Computed values

crystal  system  method  remark  0 K bond dissociation energy [eV]
gas-phase dissociation 1,3-C4H6 → C2H3 + C2H3  parent molecule: 1,3-butadiene  B2GP-PLYP-D3(BJ)//ωB97X-D3(BJ)  not checked against measurements  4.93